First-principles data

Li4V4Os4Sn3Pb (space group P-43m) was studied in hybrid DFT (HSE06), where its theoretical density equals 10.94 g/cm3, its mean nearest-neighbour distance equals 2.662 angstrom, its cell parameter a equals 6.182 angstrom, its average distance d_avg from Sn to the 8 nearest atoms equals 2.668 angstrom and its average distance d_avg from Pb to the 8 nearest atoms equals 2.703 angstrom.
Within DFT (r2SCAN), Cs5KS6 (cesium potassium sulfide) (space group Amm2) is found to have a theoretical density of 3.215 g/cm3, a mean nearest-neighbour distance of 2.774 angstrom, a cell parameter a of 6.382 angstrom, a lattice parameter b of 16.00 angstrom, a lattice parameter c of 9.063 angstrom and an average distance d_avg from K to the 6 nearest atoms of 3.270 angstrom.
CrCoIr2 (space group P4/mmm) was studied in DFT (r2SCAN) (remark: doubtful), where its theoretical density equals 15.63 g/cm3, its mean nearest-neighbour distance equals 2.629 angstrom, its average distance d_avg from Ir to the 12 nearest atoms equals 2.651 angstrom and its average distance d_avg from Co to the 12 nearest atoms equals 2.651 angstrom.
Ta3NbRu2 (space group Amm2) was studied in DFT (r2SCAN), where its theoretical density equals 14.06 g/cm3, its mean nearest-neighbour distance equals 2.746 angstrom, its cell parameter a equals 4.508 angstrom, its lattice parameter b equals 4.504 angstrom, its lattice parameter c equals 9.745 angstrom and its average distance d_avg from Ta to the 14 nearest atoms equals 2.965 angstrom.